DFT results

r²SCAN-D4/SMD//B3LYP-D4 run on Ge–Ge scission by F⁻ in aqueous media (germanium modeled as the GeHF₂–GeH₃ cluster), 3 further explicit waters, etchant at 1 mol/L, associative path (remark: this method missed its lab check; the change with temperature is unreliable; B3LYP-D4 and ωB97M-V disagree, so the saddle may be misplaced; ωB97M-V's barriers for Ge and SiGe are far above those from measured etch rates) finished: log10 of the reaction rate per bond in 1/s from the Eyring equation at 80 °C with 1 M etchant = -5.6
optB86b-vdW on r²SCAN geometries run on hafnium nitride in Fm-3m, Si diffusion via vacancies, on N's site, paired with a vacancy of N (remark: the same calculation in r2SCAN missed its lab check) finished: extrinsic diffusion activation energy (fixed vacancy concentration) = 3.32 eV
RPBE//rev-vdW-DF2 run on SiCl₂* ⟶ SiCl* + Cl* dissociation on the mixed Ru/Si-terminated (110) facet of RuSi (CsCl type) finished: intrinsic activation energy of the surface step, from the adsorbed reactant = 0.65 eV, TS energy vs. gas-phase reactant = -1.16 eV
LAK on r²SCAN geometries run on a-In–Ga–Zn–O with cation ratio In:Ga:Zn = 4:1:1, O atom (bonded to 4 In; 3.18 Å from the defect) at an O vacancy holding one H (charge +1; as H on metal; the missing O was bonded to 3 In and 1 Zn; nearest metals Zn at 1.9 Å, In at 2.1 Å, In at 2.2 Å, In at 2.4 Å and In at 3.6 Å) (remark: such values missed their lab check; a learned potential made the glass) finished: ¹⁷O QCC (C_Q) = -1.13 MHz
rev-vdW-DF2 run on Zn(C₂H₅)F adsorbate on Rh(111) (remark: this method missed its lab check; some starts fell apart, so it may be short-lived) finished: adsorption energy, with more negative values meaning stronger binding = -1.29 eV, formation energy relative to Zn(s), CH₄(g), HF(g) and H₂(g) = 0.47 eV
LDA run on cubic zinc-blende GaN with 25% of the cations substituted by Mg and 25% by Ti, stress-free, one quasi-random Ga24Mg12Ti12N48 cell (remark: not checked against measurements) finished: energy above the wurtzite phase = 48.6 meV per formula unit
LAK on r²SCAN geometries run on amorphous Ga₂O₃, O atom (bonded to 4 Ga; 3.24 Å from the defect) at an O vacancy (charge +2; the missing O was bonded to 3 Ga; nearest metals Ga at 2.4 Å, Ga at 2.5 Å, Ga at 2.6 Å, Ga at 3.5 Å and Ga at 3.5 Å) (remark: such values missed their lab check; a learned potential made the glass; includes a lasting rearrangement of the glass) finished: ¹⁷O QCC (C_Q) = -0.79 MHz
rev-vdW-DF2 on r²SCAN+rVV10 geometries run on a-Y₂O₃, reaction Y-O + H2O → Y-OH + H-O of one molecule with one Y-O bond, at one 2.27 Å bond picked for a low product and as typical, with the attacked Y bonded to 7 O, and the leaving O to 4 Y at angles of 93°, 123° and 133° to the bond (remark: not checked against measurements; a learned potential made the glass; other bonds change too; the search is unsure in glasses with a metal) finished: relative energy ΔE of the reactant complex (free gas + empty glass = 0) = 0.56 eV
r²SCAN ΔSCF on r²SCAN+rVV10 geometries run on monoclinic HfO₂ (-111) surface after fluorination (18.3 × 10¹⁴ F atoms/cm²), Ru atom (bonded to 4 O) of intact adsorbed RuO4, coverage 0.76 per nm² (remark: its lab check passed, but had no case like this; the surface is metastable, as it has a lower form; its calibration, in a metal, may not carry over; a bond of the surface opens; less sure, as electrons probably drifted into a level that the hole pulls down; functionals disagree widely; less sure for a transition metal in a compound) finished: Ru 3d5/2 BE (vs. E_vac of the adsorbate-free surface, one-point calibration to experiment) = 295.33 eV
DD-r²SCAN run on alpha-quartz SiO2 in P3221, vanadium (V, which isn't a vacancy) on Si's site, in its lowest form at each charge (remark: not checked against measurements) finished: (0/-1) level relative to the valence band maximum = 5.97 eV, rate of change with pressure of ET − EV for the (0/-1) level = 36 meV/GPa, rate of change with pressure of EC − ET for the (0/-1) level = 93 meV/GPa
PBE0-D3(BJ)//ωB97X-D3(BJ) run on dissociation of CHClBr₂ into CClBr₂ and H in the gas phase (remark: not checked against measurements) finished: bond strength (BDE, 0 K) = 3.76 eV
optB88-vdW//rev-vdW-DF2 run on CHCHCCCH* → CHCHCCC* + H* on Ni/Si-terminated NiSi(111) (remark: not checked against measurements) finished: reaction energy at infinite separation of the adsorbed species = 0.50 eV
r2SCAN run on titanium monosilicide in Pnma, missing Ti atom (remark: this method missed its lab check on diffusion in compounds) finished: defect formation energy (effective), E_f^eff, for the on-stoichiometry crystal at 300 °C = 2.31 eV
rev-vdW-DF2//r²SCAN+rVV10 run on fluorinated anatase TiO2(101), with 5.2 terminal F and 5.2 bridging F per nm², etch step *TiF2 + HF(g) → *TiF2-F + H (on 1 F) (HF splitting its H-F bond), 1.16 nm² cell (remark: not checked against measurements; other bonds change too; the product isn't quite the equation's) finished: reverse barrier = 0.69 eV
DD-RSH-CAM run on zinc-blende GaP in F-43m, interstitial C (remark: a lower state may be missing; this method missed its lab check) finished: (+1/0) level relative to the valence band maximum = 1.03 eV, (+1/0) level's depth below the conduction band minimum = 1.28 eV, (0/-1) level relative to the valence band maximum = 1.59 eV, (0/-1) level's depth below the conduction band minimum = 0.72 eV, (-1/-2) level relative to the valence band maximum = 1.94 eV, (-1/-2) level's depth below the conduction band minimum = 0.37 eV
ωB97M-V/SMD//B3LYP-D4 run on HBr-induced splitting of Al(OH)₂(H₂O)-OAl(OH)₂(H₂O) (Al₂O₃ model cluster) at its Al–O bond under aqueous conditions, 3 further explicit waters, etchant at 1 mol/L, its parts already together, direct path with no adduct (remark: this method missed its lab check; the metal has fewer neighbors than in many solids, so may react far more easily than its film; the metal may hold too few waters; ωB97M-V's barriers on metals are below measured ones; forms with a further bridge, which can be much lower, were left out) finished: Gibbs free energy barrier at 25 °C (largest rise from the reactants or any preceding minimum) = 49.6 kJ/mol, log10 of the Eyring rate constant per bond (s⁻¹) at 25 °C and 1 M preassociated etchant = 4.1